DFT results

Task: estimate the r²SCAN+rVV10 with HSE06 band edges result for the TeO₂(100)/rhombohedral Al₂O₃(011̄2) heterojunction.
Answer: valence band offset ΔEv (positive if lower in the substrate) 1.04 eV and conduction band offset ΔEc (positive if lower in the substrate) -3.03 eV

Q: What does r²SCAN+rVV10 with HSE06 band edges give for P63mc CdS(10-10) on P63/m Ca5P3O12F(11-20)?
A: The valence band offset ΔEv (positive if lower in the substrate) is 1.82 eV and the conduction band offset ΔEc (positive if lower in the substrate) is -3.53 eV.

Task: estimate the r²SCAN+rVV10 with HSE06 band edges result for the HoAuSn(110)/BP(110) heterojunction (remark: 4f levels left out).
Answer: valence band offset ΔEv (positive if lower in the substrate) 0.937 eV and conduction band offset ΔEc (positive if lower in the substrate) -0.973 eV

Q: What does r²SCAN+rVV10 with HSE06 band edges give for the Si(100)/Sr₂ZnN₂(110) heterojunction, fit 3?
A: The valence band offset ΔEv (positive if lower in the substrate) is 0.944 eV and the conduction band offset ΔEc (positive if lower in the substrate) is 0.439 eV.

Q: What does r²SCAN+rVV10 with HSE06 band edges give for the AgSbF₆(110)/hexagonal Si₃N₄(101̄0) heterojunction?
A: The valence band offset ΔEv (positive if lower in the substrate) is -0.642 eV and the conduction band offset ΔEc (positive if lower in the substrate) is -3.10 eV.

Task: estimate the r²SCAN+rVV10 with HSE06 band edges result for the LiF(100)/Ge₂As₂Te₅(0001) heterojunction.
Answer: valence band offset ΔEv (positive if lower in the substrate) -4.50 eV and conduction band offset ΔEc (positive if lower in the substrate) 6.89 eV

Task: estimate the r²SCAN+rVV10 with HSE06 band edges result for the Ge(111)/HfS₂(0001) heterojunction.
Answer: valence band offset ΔEv (positive if lower in the substrate) 1.37 eV and conduction band offset ΔEc (positive if lower in the substrate) 0.195 eV

Q: What does r²SCAN+rVV10 with HSE06 band edges give for the Te(101̄0)/TmOI(001) heterojunction (remark: 4f levels left out)?
A: The valence band offset ΔEv (positive if lower in the substrate) is 1.97 eV and the conduction band offset ΔEc (positive if lower in the substrate) is -1.63 eV.

Task: estimate the r²SCAN+rVV10 with HSE06 band edges result for the TbN(100)/La₂O₂Te(103) heterojunction (remark: 4f levels left out).
Answer: valence band offset ΔEv (positive if lower in the substrate) 0.111 eV and conduction band offset ΔEc (positive if lower in the substrate) -1.78 eV

Task: estimate the r²SCAN+rVV10 with HSE06 band edges result for the Tb₂O₂Te(101)/BaO(100) heterojunction (remark: 4f levels left out).
Answer: valence band offset ΔEv (positive if lower in the substrate) 1.59 eV and conduction band offset ΔEc (positive if lower in the substrate) 0.126 eV

Q: What does r²SCAN+rVV10 with HSE06 band edges give for the Ag₂O₃(010)/ZrSe₂(0001) heterojunction?
A: The valence band offset ΔEv (positive if lower in the substrate) is -0.670 eV and the conduction band offset ΔEc (positive if lower in the substrate) is 0.185 eV.

Q: What does r²SCAN+rVV10 with HSE06 band edges give for P63/mmc WSe2(0001) on P-4m2 InGaP2(112) [zincblende (110)]?
A: The valence band offset ΔEv (positive if lower in the substrate) is 0.438 eV and the conduction band offset ΔEc (positive if lower in the substrate) is 0.0725 eV.

Task: estimate the r²SCAN+rVV10 with HSE06 band edges result for the GaF₃(011̄2)/ScTaO₄(010) heterojunction.
Answer: valence band offset ΔEv (positive if lower in the substrate) -2.66 eV and conduction band offset ΔEc (positive if lower in the substrate) -0.689 eV

Task: estimate the r²SCAN+rVV10 with HSE06 band edges result for the InNbO₄(010)/CuInSe₂(101) heterojunction, fit 2.
Answer: valence band offset ΔEv (positive if lower in the substrate) -2.14 eV and conduction band offset ΔEc (positive if lower in the substrate) 1.99 eV

Task: estimate the r²SCAN+rVV10 with HSE06 band edges result for the CdO(100)/CdTe(100) heterojunction.
Answer: valence band offset ΔEv (positive if lower in the substrate) -0.952 eV and conduction band offset ΔEc (positive if lower in the substrate) -1.37 eV

Task: estimate the r²SCAN+rVV10 with HSE06 band edges result for P-3m1 CaCd2As2(0001) on Fd-3m Si(100), fit 3.
Answer: valence band offset ΔEv (positive if lower in the substrate) -0.268 eV and conduction band offset ΔEc (positive if lower in the substrate) -0.478 eV